Calculated properties

Formula & Case & Method & Result \\
\hline
single Hf atom on S-deficient freestanding monolayer 1H-MoS$_{2}$, one S atom removed from the top surface & saddle-point geometry for through-sheet diffusion & r2SCAN+rVV10 & z − z$_{mid}$, with z$_{mid}$ the mid-plane of the sheet -1.78 Å; QTAIM charge of Hf 1.65 e; local magnetic moment on the Hf atom from Hirshfeld partitioning 0.01 Bohr magnetons; total spin moment of the cell 0 Bohr magnetons; shortest hafnium–sulfur distance 2.32 Å; shortest hafnium–molybdenum distance 2.58 Å \\
single Mg atom on Se-deficient freestanding monolayer 1H-MoSe$_{2}$, one Se atom removed from the top surface & saddle-point geometry for through-sheet diffusion & r2SCAN+rVV10 & z − z$_{mid}$, with z$_{mid}$ the mid-plane of the sheet -2.64 Å; QTAIM charge of Mg 1.60 e; shortest magnesium–selenium distance 2.40 Å; shortest magnesium–molybdenum distance 2.86 Å; energy required to deform the sheet 4.58 eV \\
Nb single atom + 2 V_S (adjacent, both top layer) in free-standing 1H-MoS$_{2}$ monolayer & saddle-point geometry for through-sheet diffusion & r2SCAN+rVV10 & z − z$_{mid}$, with z$_{mid}$ the mid-plane of the sheet -2.43 Å; QTAIM charge of Nb 1.29 e; local magnetic moment on the Nb atom from Hirshfeld partitioning 0.84 Bohr magnetons; total spin moment of the cell 1 Bohr magnetons; shortest niobium–sulfur distance 2.20 Å; shortest niobium–molybdenum distance 2.93 Å \\
single Ag atom on Se-deficient freestanding monolayer 1H-WSe$_{2}$, one Se atom removed from the top surface & saddle-point geometry for through-sheet diffusion & r2SCAN+rVV10 & z − z$_{mid}$, with z$_{mid}$ the mid-plane of the sheet -1.54 Å; QTAIM charge of Ag -0.02 e; local magnetic moment on the Ag atom from Hirshfeld partitioning 0.05 Bohr magnetons; total spin moment of the cell 1 Bohr magnetons; shortest silver–selenium distance 2.34 Å; shortest silver–tungsten distance 2.52 Å \\